{"compound": "SrCr2O5", "space_group": "P21/m", "method": "PBEsol+DMFT", "largest lasting magnetic moment of any d shell in the paramagnetic regime [μB]": 1.916, "maximum instantaneous local moment of a d shell [μB]": 2.289}
{"compound": "Ni2Ru3", "space_group": "Immm", "method": "PBEsol+DMFT", "largest lasting magnetic moment of any d shell in the paramagnetic regime [μB]": 0.194, "maximum instantaneous local moment of a d shell [μB]": 1.588, "quasiparticle mass enhancement 1/Z": 1.410}
{"compound": "RbTiBr3", "space_group": "P63/mmc", "system": "-1.6% biaxial strain in the (11-20) plane", "method": "PBEsol+DMFT", "largest lasting magnetic moment of any d shell in the paramagnetic regime [μB]": 1.379, "maximum instantaneous local moment of a d shell [μB]": 1.844, "quasiparticle mass enhancement 1/Z": 3.588}
{"compound": "L21 MnCo2Si", "method": "PBEsol+DMFT", "largest lasting magnetic moment of any d shell in the paramagnetic regime [μB]": 3.275, "maximum instantaneous local moment of a d shell [μB]": 3.481}
{"compound": "Nb2RuCo3", "space_group": "R-3m", "method": "PBEsol+DMFT", "largest lasting magnetic moment of any d shell in the paramagnetic regime [μB]": 0.306, "maximum instantaneous local moment of a d shell [μB]": 1.753, "quasiparticle mass enhancement 1/Z": 1.397}
{"compound": "TiWNiAl5", "space_group": "P2", "system": "-1.5% uniaxial strain along [010]", "method": "PBEsol+DMFT", "largest lasting magnetic moment of any d shell in the paramagnetic regime [μB]": 0.201, "maximum instantaneous local moment of a d shell [μB]": 1.657, "quasiparticle mass enhancement 1/Z": 1.178}
{"compound": "V5S4", "space_group": "I4/m, #87", "method": "PBEsol+DMFT", "largest lasting magnetic moment of any d shell in the paramagnetic regime [μB]": 0.219, "maximum instantaneous local moment of a d shell [μB]": 1.856, "quasiparticle mass enhancement 1/Z": 1.308}
{"compound": "Fe2AgAl3", "space_group": "P4/mmm, #123", "method": "PBEsol+DMFT", "largest lasting magnetic moment of any d shell in the paramagnetic regime [μB]": 0.422, "maximum instantaneous local moment of a d shell [μB]": 1.669, "quasiparticle mass enhancement 1/Z": 1.534}
{"compound": "Fe2Ir2Pd3", "space_group": "R3m, #160", "method": "PBEsol+DMFT", "largest lasting magnetic moment of any d shell in the paramagnetic regime [μB]": 2.402, "maximum instantaneous local moment of a d shell [μB]": 2.720}
{"compound": "Zr4RuRh", "space_group": "P4/mmm", "method": "PBEsol+DMFT", "largest lasting magnetic moment of any d shell in the paramagnetic regime [μB]": 0.077, "maximum instantaneous local moment of a d shell [μB]": 1.475, "quasiparticle mass enhancement 1/Z": 1.042}
{"compound": "TiIrRhGa", "space_group": "I-4m2, #119", "method": "PBEsol+DMFT", "largest lasting magnetic moment of any d shell in the paramagnetic regime [μB]": 0.020, "maximum instantaneous local moment of a d shell [μB]": 1.510, "quasiparticle mass enhancement 1/Z": 1.085}
{"compound": "BaCaMn4As4", "space_group": "Pm, #6", "system": "-1% biaxial strain in the (001) plane", "method": "PBEsol+DMFT", "largest lasting magnetic moment of any d shell in the paramagnetic regime [μB]": 2.976, "maximum instantaneous local moment of a d shell [μB]": 3.282}